DFT results

the gas-phase reaction Ru(CO)4(NCMe) → Ru(CO)4 + MeCN (NCMe: acetonitrile) was studied in ωB97M-V//PBE0-D3(BJ) (remark: this method missed its lab check), where its enthalpy of bond dissociation at 298 K equals 80.2 kJ mol⁻¹, its Δ<sub>r</sub>G (298 K, 1 bar) equals 35 kJ mol⁻¹, its Δ<sub>r</sub>G (500 K, 1 bar) equals 1 kJ mol⁻¹ and its Δ<sub>r</sub>G (700 K, 1 bar) equals -32 kJ mol⁻¹.
Within HSE06-D3(BJ)//r²SCAN+rVV10, the reaction SiMe(NMe2)3 → SiMe(NMe2)2* + NMe2* (SiMe(NMe2)3 = tris(dimethylamino)(methyl)silane) on OH-terminated amorphous HfO<sub>2</sub> (6.7 OH nm⁻²) (slab cell with a surface area of 1.19 nm²) (remark: r2SCAN+rVV10 missed its lab check on barriers; one patch of a glass that a learned potential made) is found to have an E<sub>a</sub> from the adsorbed state of 1.57 eV and an apparent activation energy relative to the separated reactants of 0.23 eV.